First-principles data

a free-standing (001) film of 6 cation layers cut from monoclinic (P21/c) Hf0.5Zr0.5O2, Hf and Zr in alternate planes, with 2 HF taken up on each face per 27 Å² cell by HSE06 on r2SCAN+rVV10 geometries (remark: not checked against measurements; sensitive to the arrangement of H; the k-mesh can miss a band edge) → electron affinity (from the bulk band edge, face with the lower vacuum level) 2.80 eV
a free-standing (100) film of 8 cation layers cut from rock salt (Fm-3m) ZnO, 2×2 cell, with 4 H2O taken up on each face per 36 Å² cell by r2SCAN+rVV10 (remark: not checked against measurements; sensitive to the arrangement of H; the k-mesh can miss a band edge) → electron affinity (from the bulk band edge, mean of both faces) 4.28 eV
freestanding anatase (I41/amd) TiO2 (101) slab with 6 cation layers, 2×1 supercell, non-passivated, 2 N_O and 1 V_O in each 39 Å² cell, dopants placed in the second cation layer by one-shot HSE06 on r2SCAN+rVV10 orbitals and geometries (remark: not checked against measurements; one-shot gaps come out too wide in this compound; the k-mesh can miss a band edge) → electron affinity (face near the dopants) 4.13 eV, electron affinity (far face) 4.20 eV, calculated band gap (counting any surface states) 3.53 eV
free-standing slab model of the (010) surface of polar orthorhombic Pmn2_1 HfO2 containing 6 cation layers, Miller indices referred to a 3.4 × 5.1 × 3.8 Å cell, 1 H2O adsorbed per 26 Å² surface cell on each side by r2SCAN+rVV10 (remark: not checked against measurements; sensitive to the arrangement of H; the k-mesh can miss a band edge) → electron affinity (from the bulk band edge, mean of both faces) 1.98 eV
antipolar o-ZrO2 (210) film (Pbca, freestanding, 8 cation layers thick), Miller indices referred to a 10.1 × 5.3 × 5.1 Å cell, 6 H2O adsorbed per 74 Å² surface cell on each side by r2SCAN+rVV10 (remark: not checked against measurements; sensitive to the arrangement of H; the k-mesh can miss a band edge) → electron affinity (from the bulk band edge, mean of both faces) 2.06 eV
self-standing CeO2(100) film of 6 cationic layers derived from the bulk Fm-3m fluorite structure, 2 N substituted for 3 O, 1× per 29 Å² surface cell on each side by r2SCAN+rVV10 (remark: not checked against measurements; the k-mesh can miss a band edge) → electron affinity (from the bulk band edge, mean of both faces) 3.41 eV
a free-standing (001) film of 4 cation layers cut from α-PbO2-type (Pbcn) SnO2, indexed on a 4.7 × 5.7 × 5.2 Å cell, bare by one-shot HSE06 on r2SCAN+rVV10 orbitals and geometries (remark: not checked against measurements; it may have no barrier to the lower form; only metastable; the k-mesh can miss a band edge) → electron affinity (from the bulk band edge, mean of both faces) 6.15 eV
freestanding anatase (I41/amd) TiO2 (101) slab with 6 cation layers, unpassivated slab, 2×1 in-plane supercell, 2 Sm in place of Ti and 1 missing O per 39 Å², dopants in the second cation plane by one-shot HSE06 on r2SCAN+rVV10 orbitals and geometries (remark: not checked against measurements; one-shot gaps come out too wide in this compound; the k-mesh can miss a band edge; 4f levels left out) → electron affinity (face near the dopants) 3.55 eV, electron affinity (far face) 4.12 eV, calculated band gap (counting any surface states) 4.27 eV
free-standing α-Ga2O3 in the corundum structure (R-3c, (10-10) slab, thickness = 10 cation layers), indexing cell: 5.0 × 5.0 × 13.4 Å, adsorbates: none by r2SCAN+rVV10 (remark: not checked against measurements; the k-mesh can miss a band edge) → electron affinity (from the bulk band edge, mean of both faces) 4.31 eV